DFT results

Compound & Symmetry & System & Method & Remark & Result \\
\hline
B27 TiSi & - & +1% (001) biaxial strain & r²SCAN & - & λ 0.127; electronic mean free path at T = 300 K 14.67 nm \\
Ti$_{4}$C$_{2}$SbTe & P$\bar{6}$m2 & - & GGA-PBEsol & - & elastic stiffness constant C$_{44}$ 109.3 GPa; Poisson's ratio ν$_{H}$ in the Hill approximation 0.276; longitudinal acoustic velocity (polycrystalline average) 6.250 km/s; polycrystalline transverse sound velocity 3.474 km/s; Debye temperature Θ$_{D}$ from the average sound velocity 471.2 K \\
AgZr$_{3}$ & I4/mmm & cell parameters taken from MgZr$_{3}$ & PET-MAD-S 1.6 (machine-learned potential) & - & lowest zone-center optical phonon frequency (negative if imaginary) 81.14 cm⁻¹ \\
Cs$_{2}$LaAgBr$_{6}$ & Fm$\bar{3}$m & - & MACE-MPA-0 (machine-learned potential) & - & longitudinal acoustic velocity (polycrystalline average) 2.585 km/s; polycrystalline transverse sound velocity 1.253 km/s; Debye temperature Θ$_{D}$ from the average sound velocity 123.1 K \\
BaSr3O4 & Pm-3m & at 8 GPa & r²SCAN & without LO-TO splitting & maximum zone-center phonon frequency (no LO-TO splitting) 334 cm⁻¹ \\
anti-ThCr2Si2-type Gd$_{2}$BiO$_{2}$ & - & +2% (001) biaxial strain & HSE06 & - & magnetic moment 2.8 Bohr magnetons per atom \\
Y$_{3}$Sc$_{2}$Al$_{2}$N$_{7}$ & I4/mmm & - & SevenNet-l3i5 (machine-learned potential) & - & volume per atom 12 Å³ per atom \\
In$_{2}$GeS & I$\bar{4}$2d & - & PET-MAD-S 1.6 (machine-learned potential) & - & volume per atom 28 Å³ per atom \\
Au$_{3}$Ag$_{2}$ & C2/m & - & r²SCAN & - & a-axis lattice constant 9.628 Å; unit-cell edge length b 2.912 Å; unit-cell parameter c 7.127 Å; ρ 15.38 g/cm³; average distance from each atom to its closest neighbor 2.895 Å; cell angle beta (conventional cell) 119.3 deg \\
HfNiSi & P4/nmm & - & GGA-PBEsol & - & calculated E$_{g}$ 0.0 eV \\
Al2S2Te & I41md & - & GGA-PBEsol & - & harmonic mean of the directional hole effective masses 1.722 m_0; VRH shear modulus G 20.11 GPa; Young's modulus (Voigt–Reuss–Hill average) 48.65 GPa; elastic stiffness constant C$_{11}$ 60.46 GPa; elastic stiffness constant C$_{12}$ 9.20 GPa; elastic stiffness constant C$_{13}$ 14.95 GPa \\
MgTl$_{2}$SiSe$_{4}$ & I$\bar{4}$2m & - & SCAN & - & volume per atom 27 Å³ per atom \\
Sr$_{2}$Ir$_{2}$GaGe & P4mm & - & LDA & - & density of states within about 0.2 eV of the Fermi energy 0.513 states/eV per atom \\
HgGaAlS3Se & P1 & -3% biaxial strain in the (010) plane, other dimensions held & SevenNet-l3i5 (machine-learned potential) & - & strain-induced change in total energy 12.80 meV per atom; avg. in-plane stress (+ = tension) -3.005 GPa \\
Ga$_{2}$FeAsS$_{3}$ & Cm & - & HSE06 & not the ground state & calculated E$_{g}$ 1.0 eV \\
CsScTe2 & Ama2 & - & GGA-PBEsol & - & lowest zone-center optical phonon frequency (negative if imaginary) 22.76 cm⁻¹; orientationally averaged electronic relative permittivity ε$_{r}$,∞ 4.643; zero-frequency electronic refractive index (directional average) 2.155 \\